Computed values

| formula | system | functional | remark | binding energy offset of the tantalum 4f7/2 photoemission peak from the substrate's own peak [eV] |
|---|---|---|---|---|
| bare θ-TaN(0001), ending in Ta | surface Ta atom (bonded to H and 3 N, and to Si of the adsorbate; level with the adsorbate-free surface's top heavy atom) beside reacted SiMe3(NMe2) (split into C4H12NSi (on Ta), CH2 (on Ta) and H (on Ta)), coverage = 1.12/nm2 | RPBE ΔSCF on r2SCAN+rVV10 geometries | its lab check passed, but had no case like this; the surface is metastable, as it has a lower form; other products may be lower | -0.81 |